Simulation summary

r2SCAN run on GaHfRu2 (P4/mmm, no. 123) finished: absorption of a small sphere in water (400 to 700 nm) = 9.0 μm²/μm³, absorption of a small sphere in water (700 to 1350 nm) = 8.8 μm²/μm³
r2SCAN run on AuO4Te (P2_1/c, no. 14) finished: states at Fermi level with spin-orbit coupling = 0.07 per eV per atom
r2SCAN+rVV10 run on Bi3Ca2 (Pnna, no. 52) finished: volume = 31.9 Å³ per atom
r2SCAN+rVV10 run on AgCaLaSe3 (Cmcm, no. 63) finished: electrons per atom (filled shells, Ag 4d) = 9.8, band centre from the valence band top (filled shells, Ag 4d) = -3.97 eV, electrons per atom (filled shells, La 5d) = 1.9, electrons per atom (filled shells, La 4f) = 0.2, band centre from the valence band top (filled shells, La 4f) = -1.23 eV, electrons per atom (filled shells, Se 4p) = 4.9